Computed values

According to rev-vdW-DF2//r2SCAN+rVV10, the reaction O-ZrCl3* + H2O + H2O → O-ZrCl2(OH)* + HCl + H2O (co-reactant's ligand exchange; following O-H* + ZrCl4 → O-ZrCl3* + HCl; the grafted Zr is bonded to one O and one OH of the surface) on α-cristobalite SiO$_2$(101) with 4.9 Q3 silanols (single Si-OH) per nm² (1.63 nm² cell) (remark: r2SCAN+rVV10 missed its lab check on barriers) has a ΔE‡ (from the adsorbed state) of 1.21 eV, a saddle-point energy relative to the separated reactants of -0.49 eV, a reverse barrier from the adsorbed products of 0.20 eV and an overall barrier height, largest energy difference between any state and a later, higher one, counting desorption of 1.94 eV.
At the HSE06 on r2SCAN+rVV10 geometries level, wurtzite GaN co-doped with Zn (16.7% of cation sites) and Zr (16.7% of cation sites) ((0001) film at +2% biaxial strain, one quasi-random Ga32Zn8Zr8N48 cell) (remark: this method missed its lab check) shows a calculated band gap (counting any defect levels) of 2.5 eV.
At the transition-state theory on r2SCAN+rVV10 level, the reaction O-H* + Zr(NMe2)4 → O-Zr(NMe2)3* + HNMe2 (Zr(NMe2)4 = tetrakis(dimethylamido)zirconium) at a full inhibitor layer of bis(dimethylamino)dimethylsilane (bound by SiMe2(NMe2)2 + H* → SiC4H12N* + C2H7N; 2.3 per nm²), less one molecule per cell, on hydroxylated m-ZrO$_2$($\bar{1}$11) with 4.5 bridging OH/nm² (1.33 nm² cell, gas at 10 Pa) (remark: not checked against measurements; with estimated vibrations) shows a log10 of net reaction events per site per second at 150 °C, disregarding competing reactions of 4.2, a log10 of net reaction events per site per second at 250 °C, disregarding competing reactions of 4.1 and a log10 of net reaction events per site per second at 350 °C, disregarding competing reactions of 4.0.
According to r2SCAN on HSE06 geometries, a Cr$_\text{Si}$ center in 4H-SiC (4H polytype, charge 0, spin 1, on the quasi-cubic site of Si, about C3v symmetry, nucleus: C with 3 Si at 1.88 Å and 1 Cr at 1.97 Å, 1.97 Å from the atom with the most spin) (remark: in a test radical the isotropic part was over 25% off the all-electron value) has a carbon-13 contact hyperfine coupling of -18.1 MHz and an axial component b of the carbon-13 hyperfine tensor (A∥ = a + 2b) of -0.58 MHz.
At the ωB97M-V/SMD//B3LYP-D4 level, the aqueous oxidation of the Si-H bond of Si(SiH3)(PH2)(OH)-H (a cluster model of silicon with phosphorus) by HO2⁻ (3 further explicit waters, etchant at 1 mol/L, multistep oxidation) (remark: this method missed its lab check; probably too high, as this functional overestimates saddles with a long O-O bond) shows an electronic energy of the second transition state relative to the separated reactants (H-O forms, Si-H breaks, O-O breaks and H transfer) of -6.7 kJ/mol.
At the harmonic transition-state theory on optB88-vdW//rev-vdW-DF2 level, the H-loss step CH$_2$NC* → CHNC* + H* on the ScSi(010) slab (Sc/Si-terminated, bulk cell edges c < a < b) (remark: the same calculation in rev-vdW-DF2 missed its lab check on barriers) shows a base-10 logarithm of the forward reaction rate constant in s⁻¹ at 200 °C of 2.6, a base-10 logarithm of the forward reaction rate constant in s⁻¹ at 300 °C of 4.4 and a base-10 logarithm of the forward reaction rate constant in s⁻¹ at 400 °C of 5.7.
According to r2SCAN+rVV10, P42/nmc tetragonal Hf$_{0.5}$Zr$_{0.5}$O$_2$ containing 6.25% silicon on the metal sites (clamped to the polar phase's (001) plane at +2% biaxial strain, in its own lowest orientation, one quasi-random Hf15Zr15Si2O64 cell) (remark: this method missed its lab check; the tetragonal cell is distorted, and is tetragonal only on average) has a relative energy ΔE (vs. monoclinic film) of 32.5 meV per formula unit.
At the scalar-relativistic CCSD(T) level, the isolated neutral S–Hf diatomic system (lowest electronic state found, relative to the separate atoms) (remark: not checked against measurements; lacks spin-orbit coupling, which matters here; less sure, as one determinant describes the pair poorly) shows an E$_{int}$ at R = 1 Å of 123.9 eV and an E$_{int}$ at R = 1.1 Å of 78.41 eV.
According to rev-vdW-DF2, the (111) NiSi surface [No. 62] (outer planes as cut: Si/Ni/Si2/Ni at depths of 0.0/0.2/0.4/0.6 Å, axes: 5.2 × 3.4 × 5.6 Å) (remark: not checked against measurements) has a surface energy γ (at mid-range chemical potentials) of 1.8 J/m^2, a surface energy γ (Si-poor limit) of 1.9 J/m^2 and a surface energy γ (Si-rich limit) of 1.7 J/m^2.
At the r2SCAN + SOC + Boltzmann transport with a constant relaxation time level, CsCl-type TiRh (r2SCAN structure) (remark: the same calculation in r2SCAN missed its lab check on Hall coefficients for a constant mean free path; the lattice has imaginary phonons at 295 K in one or more functionals) shows an ordinary Hall coefficient R$_0$ in the weak-field limit at 295 K (negative for electron-like carriers) of -0.670 ×10⁻¹⁰ m³/C.
According to RPBE-D3//r2SCAN+rVV10, SiH2(NEt2)2 adsorbed on fluorinated wurtzite ZnO(10-10), with 11.9 F per nm² (coverage 0.50 per nm², intact) (remark: not checked against measurements; the surface is metastable, as it has a lower form; a bond of the surface opens) has an electronic adsorption energy ΔE$_{ads}$, exothermic negative of -1.57 eV.
At the HSE06 level, O-deficient monoclinic Hf$_{0.5}$Zr$_{0.5}$O$_2$ (P21/c) with 4.69% of O sites vacant and uncompensated (stress-free, one quasi-random Hf16Zr16O61 cell) (remark: not checked against measurements) shows a minimum pseudocubic lattice parameter of 5.132 Å, a second-longest pseudocubic lattice parameter of 5.188 Å and a longest pseudocubic lattice constant of 5.288 Å.
At the RPBE on rescaled rev-vdW-DF2 geometries level, W_Al in RuAl(110) (Al/Ru-terminated, site depth 4.2 Å) (remark: the same calculation in rev-vdW-DF2 missed its lab check on pure metals) shows a substitution energy of W for Al relative to bulk W and bulk Al of 0.29 eV.
According to ωB97M-V//ωB97X-D3(BJ), the gas-phase dissociation SnMe3(OCH2CF3)⁻ → SnMe2(OCH2CF3)⁻ + CH3 (remark: not checked against measurements; the ion is at best metastable; a dipole-bound anion wouldn't show in this basis) has a dissociation energy (T = 0 K) of 0.66 eV.
At the binary-encounter-Bethe (BEB) theory on Hartree-Fock orbitals with an ωB97M-V threshold level, gaseous HSCH2CH2SH (name: 1,2-ethanedithiol) (remark: not checked against measurements) shows a total electron-impact ionization cross section Q$_{ion}$(10 eV) of 0.135 Å², a total electron-impact ionization cross section Q$_{ion}$(12 eV) of 0.886 Å², a total electron-impact ionization cross section Q$_{ion}$(15 eV) of 2.43 Å², a total electron-impact ionization cross section Q$_{ion}$(20 eV) of 5.39 Å², a total electron-impact ionization cross section Q$_{ion}$(30 eV) of 9.44 Å² and a total electron-impact ionization cross section Q$_{ion}$(50 eV) of 12.6 Å².
At the HSE06 on r2SCAN geometries level, an O atom (neighbours Ga at 1.86 Å (which has 3 O), Zn at 1.93 Å (4 O), In at 2.06 Å (5 O); 3.09 Å from the defect) at an O vacancy (charge +1; the missing O was bonded to 2 Ga and 1 Zn; nearest metals Zn at 1.8 Å, Ga at 1.9 Å, Ga at 2.3 Å, Ga at 2.9 Å and Ga at 3.6 Å) in amorphous In-Ga-Zn oxide (In:Ga:Zn = 1:2:1) (remark: a learned potential made the glass; this form is never the stable one in HSE06) shows a s-like net spin within the atom's PAW radius of 0.006 electrons and a p-electron spin moment of the atom within its PAW sphere of 0.049 electrons.